{"formula": "In4P3As", "sg": "P3m1", "xc": "SevenNet-l3i5+D3(BJ) (machine-learned potential)", "remark": "without LO-TO splitting", "highest Γ-point phonon frequency [cm^-1]": 339}
{"formula": "cadmium cyanamide", "sg": "R-3m", "xc": "LDA", "calculated band-gap energy [eV]": 2.2}
{"formula": "YAu4", "sg": "I4/mmm", "xc": "PET-OMAD-S (machine-learned potential)", "mean atomic volume [Å3/atom]": 20}
{"formula": "Cd4S3Te", "sg": "Cm", "case": "[100] axis strained uniaxially by -1.5%", "xc": "HSEsol+SOC", "calculated band-gap energy [eV]": 1.2}
{"formula": "ε-Cu3Sn", "sg": "Pmmn", "case": "-2.4% biaxial strain in the (010) plane", "xc": "MACE-MPA-0 (machine-learned potential)", "remark": "without LO-TO splitting", "highest Γ-point phonon frequency [cm^-1]": 216}
{"formula": "scandium(III) selenide", "sg": "Immm", "xc": "r2SCAN", "Debye temperature ΘD from the average sound velocity [K]": 319.0}
{"formula": "NbAsS", "sg": "Immm", "xc": "PET-MAD-S 1.6 (machine-learned potential)", "lowest optical phonon frequency at Γ (imaginary shown as negative) [cm^-1]": 111.9}
{"formula": "Cu2STe", "sg": "R3m", "xc": "PBEsol", "E_f [eV per atom]": -0.1}
{"formula": "Mo3V", "sg": "Cmcm", "xc": "PBEsol", "Debye temperature ΘD from the average sound velocity [K]": 465.0}
{"formula": "Zr2TaIr", "sg": "Cmmm", "xc": "PBEsol", "mean atomic volume [Å3/atom]": 18}
{"formula": "Ca3NbVO8", "sg": "Cm", "xc": "N12", "remark": "doubtful: the cell and its end members may not have kept one structure", "ΔH_mix relative to Ca3V2O8 (C2/m) and Ca3Nb2O8 (C2/m) [meV per atom]": 9.686}
{"formula": "Al4BAs4Sb", "sg": "R3m", "case": "lattice fixed to that of Ga4BAs4Sb", "xc": "HSE06", "calculated band-gap energy [eV]": 0.0}
{"formula": "YLuZr", "sg": "P3m1", "xc": "SevenNet-l3i5 (machine-learned potential)", "bulk modulus [GPa]": 67}
{"formula": "TlGaPAs", "sg": "R3m", "xc": "r2SCAN", "E_f [eV per atom]": -0.1}
{"formula": "magnesium orthogermanate", "sg": "Fd-3m", "xc": "r2SCAN", "lowest optical phonon frequency at Γ (imaginary shown as negative) [cm^-1]": 218.1, "mean κ_lat (T = 300 K) [W m-1 K-1]": 36.40, "average lattice thermal conductivity of the isotopically pure crystal at room temperature [W m-1 K-1]": 38.09}
{"formula": "Pb6S2Se3Te", "sg": "P2/m", "xc": "MACE-MPA-0 (machine-learned potential)", "E_f [eV per atom]": -0.5}